PBEsol ΔSCF on r2SCAN+rVV10 geometries gives an F atom (bonded to C, and to Zr of the surface) of intact adsorbed hexafluorobutadiene on hydroxylated m-ZrO2(-111) slab with 4.5 bridge-bonded OH per nm² of surface (adsorbed at an areal density of 0.75/nm²) (remark: not checked against measurements) a core-level F 1s binding-energy shift (relative to F bonded to C in gaseous C4F6, 1.31 Å from its heavy neighbour) of -3.39 eV.
RPBE ΔSCF on r2SCAN+rVV10 geometries predicts that an F atom (bonded to C, and to Ti of the surface) of intact adsorbed octafluorocyclobutane on clean C54-TiSi2(001) slab (adsorbed at an areal density of 0.64/nm²) (remark: not checked against measurements; the thin slab distorts; the surface is metastable, as it has a lower form; at best metastable, as a reacted form is lower) has a core-level F 1s binding-energy shift (relative to F bonded to C in gaseous C4F8, after adding the adsorbate-free surface's work function) of -2.33 eV.
r2SCAN ΔSCF on r2SCAN+rVV10 geometries predicts that an F atom (bonded to Mo, and to 2 Hf of the surface) of intact adsorbed MoF6 on bare monoclinic-phase HfO2 (001) substrate (adsorbed at an areal density of 0.95/nm²) (remark: not checked against measurements; the surface is metastable, as it has a lower form; partly dissociated, with a bond stretched by over 18%; at best metastable, as a reacted form is lower; a bond of the surface opens) has a core-level F 1s binding-energy shift (relative to F bonded to Mo in gaseous MoF6) of -2.11 eV, an initial-state part of the F 1s shift (relative to F bonded to Mo in gaseous MoF6) of -0.98 eV and a final-state (screening) part of the F 1s shift (relative to F bonded to Mo in gaseous MoF6) of -1.13 eV.
r2SCAN ΔSCF on r2SCAN+rVV10 geometries gives an F atom (in F5Mo; bonded to Mo, and to Zn of the surface; F-Mo 1.98 Å, F-surface Zn 2.13 Å) of reacted MoF6 (split into F5MoO (with O from the slab, on Zn) and F (on Zn)) on fluorinated wurtzite ZnO(10-10), with 11.9 F per nm² (coverage 0.75 per nm²) (remark: not checked against measurements; the surface is metastable, as it has a lower form; other products may be lower) a core-level F 1s binding-energy shift (relative to F bonded to Mo in gaseous MoF6) of -1.21 eV, an initial-state part of the F 1s shift (relative to F bonded to Mo in gaseous MoF6) of -0.23 eV and a final-state (screening) part of the F 1s shift (relative to F bonded to Mo in gaseous MoF6) of -0.98 eV.
PBEsol ΔSCF on r2SCAN+rVV10 geometries gives an F atom (bonded to C; one of 6 alike) of intact adsorbed hexafluorobutadiene on adsorbate-free Ir (111) facet (adsorbed at an areal density of 0.98/nm²) (remark: not checked against measurements) a core-level F 1s binding-energy shift (relative to F bonded to C in gaseous C4F6, a mean over 6 such atoms, after adding the adsorbate-free surface's work function) of -3.48 eV.
r2SCAN ΔSCF gives F incorporated on the O sublattice complexed with Li incorporated on the Be sublattice in alpha-beryllium monoxide (charge 0, atom: F with 3 Be at 1.74 to 1.78 Å and 1 Li at 1.85 Å, part of the defect) (remark: such values missed their lab check, which had only other elements) a core-level F 1s binding-energy shift (relative to F on O's site at charge +1) of -0.60 eV, an initial-state part of the F 1s shift (relative to F on O's site at charge +1) of -0.83 eV and a final-state (screening) part of the F 1s shift (relative to F on O's site at charge +1) of 0.23 eV.
r2SCAN ΔSCF on r2SCAN+rVV10 geometries predicts that an F atom (bonded to Mo, and to 2 La of the surface) of intact adsorbed MoF6 on hydroxylated hexagonal La2O3(0001), with 10.0 OH per nm² (coverage 0.83 per nm²) (remark: not checked against measurements; one of several forms of this termination; the surface is metastable, as it has a lower form; a bond of the surface opens; a little less sure, as it converged slowly) has a core-level F 1s binding-energy shift (relative to F bonded to Mo in gaseous MoF6) of -4.95 eV and a final-state (screening) part of the F 1s shift (relative to F bonded to Mo in gaseous MoF6) of -1.18 eV.
r2SCAN ΔSCF gives Cd incorporated on the Ga sublattice complexed with F incorporated on the N sublattice in wurtzite gallium mononitride (charge +1, atom: F with 3 Ga at 2.12 to 2.18 Å and 1 Cd at 2.39 Å, part of the defect) (remark: such values missed their lab check, which had only other elements) a core-level F 1s binding-energy shift (relative to F on N's site at charge +2) of -0.37 eV, an initial-state part of the F 1s shift (relative to F on N's site at charge +2) of -0.45 eV and a final-state (screening) part of the F 1s shift (relative to F on N's site at charge +2) of 0.08 eV.
HSE06 ΔSCF on r2SCAN geometries predicts that F incorporated on the O sublattice complexed with Y incorporated on the Zr sublattice in zirconium(IV) silicate (ZrSiO4) (I41/amd) (charge 0, atom: F with 1 Si at 1.66 Å, 1 Y at 2.33 Å and 1 Zr at 2.49 Å, part of the defect) (remark: such values missed their lab check, which had only other elements) has a core-level F 1s binding-energy shift (relative to F on O's site at charge +1) of -0.32 eV.
HSE06 ΔSCF on r2SCAN+rVV10 geometries predicts that an F atom (in C4F6; bonded to C; F-C 1.34 Å; one of 3 alike) of reacted hexafluorobutadiene (inserted into a surface Ge-Si bond) on H/Si0.5Ge0.5(100)-(2×1) with two H per dimer, one on each atom (adsorbed at an areal density of 0.82/nm²) (remark: not checked against measurements; one random arrangement of the alloy; other products may be lower) has a core-level F 1s binding-energy shift (relative to F bonded to C in gaseous C4F6, a weighted mean over 6 such atoms) of -2.15 eV.
PBEsol ΔSCF on r2SCAN+rVV10 geometries predicts that an F atom (in BF2; bonded to B, and to Al of the surface) of reacted BF3 (split into BF2 (on Al and N) and F (on Al)) on bare (10-10) face of AlN (adsorbed at an areal density of 1.08/nm²) (remark: not checked against measurements; other products may be lower) has a core-level F 1s binding-energy shift (relative to F bonded to B in gaseous BF3) of -1.58 eV.
r2SCAN ΔSCF on r2SCAN+rVV10 geometries predicts that an F atom (bonded to 2 In of the surface) of reacted SiF4 (split into F3Si (on O) and F (on In)) on bare bixbyite In2O3(111) (coverage 0.56 per nm²) (remark: not checked against measurements; other products may be lower) has a core-level F 1s binding-energy shift (relative to F bonded to Si in gaseous SiF4) of -5.88 eV, an initial-state part of the F 1s shift (relative to F bonded to Si in gaseous SiF4) of -2.77 eV and a final-state (screening) part of the F 1s shift (relative to F bonded to Si in gaseous SiF4) of -3.11 eV.
r2SCAN ΔSCF on r2SCAN+rVV10 geometries predicts that an F atom (bonded to Si of the surface) of reacted SF4 (split into CH3F3S (with CH3 from the slab, with no bond to the surface) and F (on Si)) on α-cristobalite SiO2(101) with 2.4 OSiMe3 and 2.4 OH per nm² (coverage 0.61 per nm²) (remark: not checked against measurements; one of several forms of this termination; other products may be lower) has a core-level F 1s binding-energy shift (relative to F bonded to S in gaseous SF4, a mean over 4 such atoms) of -2.83 eV, an initial-state part of the F 1s shift (relative to F bonded to S in gaseous SF4, a mean over 4 such atoms) of -2.15 eV and a final-state (screening) part of the F 1s shift (relative to F bonded to S in gaseous SF4, a mean over 4 such atoms) of -0.68 eV.